compound, case, functional, remark, onset of the O K-edge absorption (where the cross-section reaches 0.25 Mb) [eV], centroid of the O K-edge absorption (over 528 to 548 eV) [eV], peak energy of the O K-edge absorption (1st of 3 peaks) [eV], peak energy of the O K-edge absorption (2nd of 3 peaks) [eV], peak energy of the O K-edge absorption (3rd of 3 peaks) [eV]
amorphous InGaZnO4, "O atom (neighbours Ga at 1.86 Å (which has 4 O), Zn at 1.98 Å (4 O), Zn at 2.24 Å (4 O), In at 2.25 Å (5 O); 2.43 Å from the defect) at an O vacancy (charge +2; the missing O was bonded to 2 In, 1 Ga and 1 Zn; nearest metals Ga at 2.1 Å, In at 2.4 Å, Zn at 2.6 Å, In at 2.8 Å and Zn at 3.2 Å), 1 eV broadening, energy scale calibrated to ZnO's measured peak", r²SCAN with half a core hole, such values missed their lab check; a learned potential made the glass; includes a lasting rearrangement of the glass, 531.88, 538.54, 534.9, 540.8, 544.1